DFT results

ordered Mg0.75Cd0.25Se (Pmn21), (110) facet / r²SCAN / surface energy 0.5 J/m2
Ga2BiSb (I-42d), (101) facet / r2SCAN+rVV10 / surface energy 0.7 J/m2
Na2CdGe2S6 (Cc) / r2SCAN+rVV10 / net magnetic moment 0.0 μB/atom
ordered Sr0.5Ca0.5AlSiN3 (P1) / r²SCAN / electronic permittivity by r2SCAN 4.48
zircon-type ScVO4 (I41/amd) / r²SCAN / electronic permittivity 4.67 / lowest optical vibration at Γ 104 cm⁻¹ / highest vibration at Γ, with the longitudinal shift 975 cm⁻¹ / mean frequency of the polar vibrations 229 cm⁻¹
Zn2TeSe (R3m) / r2SCAN+rVV10 / lattice thermal conductivity along a at 300 K by the Boltzmann equation in r2SCAN 12.27 W/(m K) / lattice thermal conductivity along b at 300 K by the Boltzmann equation in r2SCAN 12.27 W/(m K) / lattice thermal conductivity along c at 300 K by the Boltzmann equation in r2SCAN 11.51 W/(m K) / free path beyond which half of the heat is carried at 300 K by the Boltzmann equation in r2SCAN 99.3 nm / mean lattice thermal conductivity with one isotope of each element at 300 K by the Boltzmann equation in r2SCAN 12.54 W/(m K) / share of the heat-carrying phonons' scattering that is by four-phonon collisions at 300 K by the Boltzmann equation in r2SCAN 18.0 %
YIn2Se4 (R-3m) / r2SCAN+rVV10 / density 5.16 g/cm³ / energy above competing phases 112 meV/atom / cohesive energy 4.02 eV/atom / states at Fermi level 0.51 per eV per atom
Rb2Zn3O4 (C2/c) / r²SCAN / volume 15 Å³/atom
SrPd2Ge2 (I4/mmm) / r²SCAN / logarithmic mean energy of the phonons that couple in r2SCAN 9.1 meV / London penetration depth without defects in r2SCAN 48 nm / coherence length without defects in r2SCAN 150 nm / spread of the superconducting gap over the Fermi surface in r2SCAN 49 % / product of λ and the phonons' mean square energy in r2SCAN 117 meV²
Nd2Pt4Al3 (Cmce) / r²SCAN / plasma energy in r2SCAN 2.86 eV / resistivity at 300 K of a square wire 8 nm wide in r2SCAN 86.6 μΩ cm / phonon-limited resistivity at 77 K by Ziman's formula in r2SCAN 16.14 μΩ cm / Drude lifetime of the electrons at 300 K in r2SCAN 7.4 fs / rise of the phonon-limited resistivity with temperature at 300 K in r2SCAN 0.351 % per K / ratio of the highest to the lowest resistivity by direction 1.33
Y3RuAl3Si2 (P-62m), (10-10) facet / r²SCAN / work function 3.0 eV
V2Mn3Al (Cmmm), (100) facet / r²SCAN / work function 4.7 eV
MgP4 (P21/c) / HSEsol / formation energy -0.4 eV/atom
wurtzite-derived Mg2SbN3, temperature: 300, mass of: Sb, mass: 28.1 / Boltzmann equation in the hybrid HSE06, with Sb's mass set to 28.1 / mean lattice thermal conductivity at 300 K by the Boltzmann equation in HSE06, with one element's mass changed 62.29 W/(m K) / lattice thermal conductivity in its best direction at 300 K by the Boltzmann equation in HSE06, with one element's mass changed 70.49 W/(m K) / lattice thermal conductivity in its worst direction at 300 K by the Boltzmann equation in HSE06, with one element's mass changed 54.97 W/(m K) / ratio of the best direction's lattice thermal conductivity to the worst's at 300 K by the Boltzmann equation in HSE06, with one element's mass changed 1.28 / mean lattice thermal conductivity with one isotope of each element at 300 K by the Boltzmann equation in HSE06, with one element's mass changed 66.26 W/(m K) / mean width of the phonons, as a share of their frequency, at 300 K by the Boltzmann equation in HSE06, with one element's mass changed 0.43 %
Cu2NiO3 (Pmmn) / r2SCAN+U / largest atomic moment 1.65 μB / magnetisation 0.00 T / lead of parallel spins over the best other order -107 meV per magnetic atom
KCuZnTe2 (I-4m2) / r2SCAN+rVV10 / density 5.28 g/cm³ / energy above competing phases 34 meV/atom / cohesive energy 2.95 eV/atom; vs experimental value: KCuZnTe2 (tetragonal, I4/mmm): density 5.172 g/cm³ (calculated from X-ray cell)